First-principles data

r2SCAN+U+rVV10 gives LiNiCl4 (P-1) a me* at 16° from the (010) plane normal of 1.3 m_e, an effective mass mn* for electrons 6° away from [10−1] of 3.2 m_e and an effective mass mn* for electrons 30° away from [101] of 23 m_e.
r2SCAN+U gives weberite-type Ag2NiCrF7 (Imma) a conduction-band effective mass of 2.40 m_e.
DFT-r2SCAN predicts that ZrCu7Al5 (Imm2) has a single-crystal elastic constant C11 of 239 GPa, a single-crystal elastic constant C12 of 79.2 GPa, a single-crystal elastic constant C13 of 89.5 GPa, a single-crystal elastic constant C22 of 298 GPa, a single-crystal elastic constant C23 of 51.8 GPa and a single-crystal elastic constant C33 of 288 GPa.
DFT-r2SCAN gives HfCr3Pt12 (P4/mmm) a magnetic moment of 0.6 Bohr magnetons per atom.
DFT-r2SCAN predicts that Ca2AgRh3O8 (R3m) has a ΔHf of -1.5 eV atom⁻¹.
DFT-r2SCAN gives HfTa2Ir9 (P4/mmm) a size of the Ta NMR quadrupolar coupling CQ of 65.3 MHz and a highest ν_NQR(Ta) of 14.0 MHz.
r2SCAN+rVV10 gives ThIrSb (F-43m) a modulus of rigidity (G) of 44.7 GPa, a Young's modulus of 121 GPa, a Poisson ratio of 0.35, a density of 12 g/cm3, a bulk modulus (K) of 133 GPa and a universal elastic anisotropy index of 0.81.
DFT-r2SCAN predicts that SrMg6Ag4 (P-6m2) has an avg. Bader charge (Sr) of 1.36 e, an avg. Bader charge (Mg) of 1.36 e and an avg. Bader charge (Ag) of -2.39 e.
r2SCAN+rVV10 gives BaNiGa (C2/m) a ρλ figure of merit along the worst transport axis of 83.1 ×10⁻¹⁶ Ω m².
DFT-r2SCAN predicts that Si64Se (P-43m) has a silicon 3p density of states at the Fermi energy per eV per silicon atom of 0.056 and a selenium 4p density of states at the Fermi energy per eV per selenium atom of 1.68.
r2SCAN shifted to the HSE06 gap predicts that Li2TaNbO6 (P4mm) has a photon energy at which the direct absorption coefficient reaches 1 μm⁻¹ of 4.47 eV, a computed optical absorption onset relative to Eg of 0.91 eV, a photon energy at which the direct absorption coefficient reaches 10 μm⁻¹ of 5.42 eV, an optical absorption coefficient for vertical transitions at a wavelength of 589 nm of 0.00 per μm and an ideal PCE at 0.5 μm absorber thickness (direct transitions only) of 0.0 %.
DFT-r2SCAN predicts that Sc4Au5Zn (P4/mmm) has a Fermi-level density of states of 0.48 per eV per atom.
DFT-r2SCAN gives BaPdIn2Sn (I4mm) (remark: metallic, and in good metals electrons carry most of the heat) a B/G ratio of 2.29, a longitudinal wave velocity of 3.52 km s⁻¹, a transverse speed of sound of 1.85 km s⁻¹, a vm of 2.07 km s⁻¹, a characteristic Debye temperature Θ of 205 K and a theoretical minimum κL of 0.45 W m⁻¹ K⁻¹.
DFT-r2SCAN gives CaLa2PtAl3Ge2 (Amm2) an optical absorption per unit volume of a small spherical particle in water between 400 and 700 nm of 12 μm²/μm³ and an optical absorption per unit volume of a small spherical particle in water between 700 and 1350 nm of 3.2 μm²/μm³.
DFT-r2SCAN gives Pd4Ag3Te (I4/mmm) an interband imaginary permittivity ε″ at 3 eV of 9.7 and an interband imaginary permittivity ε″ at 5 eV of 5.5.
DFT-r2SCAN predicts that Sr3Zn2Ga (P4/mmm) has a reflectance (λ = 450 nm) of 63 %, a reflectance (λ = 550 nm) of 62 %, a reflectance (λ = 633 nm) of 63 % and a reflectance (λ = 650 nm) of 63 %.
r2SCAN with spin–orbit coupling gives Cs2AgNpO6 (I4/mmm) (remark: Its Ag is formally divalent, but has no moment here. Opposed spins weren't tried, and may lie lower and have a far wider gap, so this state and its values may be false) a spin-splitting energy ΔE (VB) of 0.00 meV, a VB spin-splitting coefficient α of 0.00 eV Å, a conduction-band spin splitting of 0.00 meV and a conduction-band spin-splitting coefficient α of 0.00 eV Å.
r2SCAN+rVV10 gives Rb2SrBe2H8 (R-3m) a nearest-neighbour bond length d(Be–H) of 1.44 Å, a nearest-neighbour bond length d(Sr–H) of 2.52 Å and a nearest-neighbour bond length d(Rb–H) of 2.78 Å.
DFT-r2SCAN gives RbClF6 (R-3) an energy above hull (E_hull) of 0.0 meV per atom, an atomisation energy per atom of 2.19 eV atom⁻¹ and a density of 3.20 g/cm3.
DFT-r2SCAN gives Ba2Pd4In3Ga (P-4m2) a computed E_gap of 0.0 eV.
r2SCAN+rVV10 predicts that C4H7AsO2S2 (Fdd2) has a conduction-band effective mass of 2.30 m_e.
DFT-r2SCAN predicts that Sc2HfZn8 (C2/m) has an interband imaginary permittivity ε″ at 0.5 eV of 80, an interband imaginary permittivity ε″ at 0.75 eV of 53, an interband imaginary permittivity ε″ at 1 eV of 39, an interband imaginary permittivity ε″ at 1.25 eV of 27, an interband imaginary permittivity ε″ at 1.5 eV of 21 and an interband imaginary permittivity ε″ at 2 eV of 20.
DFT-r2SCAN predicts that Y2Pt6Si (C2/m) has a density of states at the Fermi level with spin-orbit coupling of 0.34 per eV per atom and a binding energy per atom relative to free atoms (SOC included) of 5.96 eV atom⁻¹.
r2SCAN+U predicts that InUBr5 (C2/c) has an atomic volume of 40 Å³ per atom.